compound; space group; system; theory; result
IrSn2; No. 225; biaxially strained by +1.5% in the (110) plane, cell otherwise fixed; DFT-LDA; "mean density of states in a window of roughly ±0.2 eV centred on EF 0.455 states/eV per atom; mean Fermi speed 7.284 10⁵ m/s; strain energy per atom 9.111 meV/atom; average in-plane normal stress (+ tensile, − compressive) 4.341 GPa"
NbNi2Rh3Al2; No. 156; constrained to the NbNi2Cu3Al2 lattice; r2SCAN meta-GGA; mean density of states in a window of roughly ±0.2 eV centred on EF 0.628 states/eV per atom
HfMnCoPt; No. 47; constrained to the VMnCoPt lattice; DFT-LDA; "mean density of states in a window of roughly ±0.2 eV centred on EF 0.843 states/eV per atom; mean Fermi speed 3.932 10⁵ m/s; spin polarisation near the Fermi level -16.97 %; largest on-site spin moment 1.484 μ_B; MAE (positive for easy axis) -0.154 meV/atom; magneto-crystalline anisotropy energy (MAE) per volume (positive values favour an easy axis) -2.097 MJ/m³"
Fe5Pt4Ni; No. 47; biaxially strained by +3.6% in the (001) plane, cell otherwise fixed; r2SCAN meta-GGA; "mean density of states in a window of roughly ±0.2 eV centred on EF 0.651 states/eV per atom; spin polarisation near the Fermi level -60.11 %; largest on-site spin moment 3.370 μ_B; strain energy per atom 48.31 meV/atom; average in-plane normal stress (+ tensile, − compressive) 14.44 GPa"
Zr2PdSi2; No. 71; -; DFT-LDA; mean density of states in a window of roughly ±0.2 eV centred on EF 0.647 states/eV per atom
ordered Ti0.75Hf0.25C; No. 65; (001)-plane biaxial strain: -3%; TM; "mean density of states in a window of roughly ±0.2 eV centred on EF 0.144 states/eV per atom; strain energy per atom 36.55 meV/atom; average in-plane normal stress (+ tensile, − compressive) -19.06 GPa"
Rh2Pd; No. 164; -; vdW-DF2; "mean density of states in a window of roughly ±0.2 eV centred on EF 1.659 states/eV per atom; mean Fermi speed 3.475 10⁵ m/s"
IrNi5; No. 12; -; r2SCAN meta-GGA; "mean density of states in a window of roughly ±0.2 eV centred on EF 1.139 states/eV per atom; spin polarisation near the Fermi level -68.38 %; largest on-site spin moment 0.880 μ_B"